Calculated properties

ωB97X-D3(BJ) predicts that gaseous HfHCl2⁺ (singlet, cation of: dichlorohydridohafnium) has a vibrational zero-point energy of 0.232 eV.
HSE06 on r²SCAN geometries predicts that an O atom (bonded to 1 In, 1 Ga and 1 Zn; 3.05 Å from the defect) at interstitial H (charge -1; as H on metal; nearest metals In at 1.8 Å, In at 1.9 Å, In at 2.6 Å, Zn at 3.2 Å and In at 3.6 Å) in a-InGaZnO₄ obtained at a quenching rate of 270 K ps⁻¹ (remark: such values missed their lab check; a learned potential made the glass; usually not the lowest form at this charge) has a C_Q(¹⁷O) of 4.86 MHz.
GGA-PBEsol predicts that NaBa₂O in No. 67 (relaxed using the r2SCAN functional, a the shortest axis and b the longest) (remark: without dispersion, so weakly bound layers or chains may lie too far apart) has an average Fermi velocity of 4.27 ×10⁵ m/s.
rev-vdW-DF2 gives 1H-NbS₂ monolayer, free-standing, with one top-side S point vacancy and one Zr atom (adsorption site on approach from below) a QTAIM charge of Zr of 1.60 e, a Hirshfeld-partitioned spin magnetization on Zr of 0.00 μB, a total spin magnetic moment of 0 μB, a shortest Zr-S distance of 2.33 angstrom and a shortest Zr-Nb distance of 3.13 angstrom.